Calculated properties

amorphous Si57Al43 oxynitride with 49% N by r2SCAN with HSE06's shift (remark: a learned potential made the glass) => calculated band gap energy by the Tauc method 4.84 eV, refractive index at 633 nm 1.829
melt-quenched amorphous Si26P3.8Mg2.8K2.1O65.3 by r2SCAN+rVV10 (remark: a learned potential made the glass) => ρ 2.290 g/cm^3, tensile modulus 59.2 GPa, average cation CN 4.25, avg. bond length 1.785 Å, formation energy per atom (E_form) -2.87 eV per atom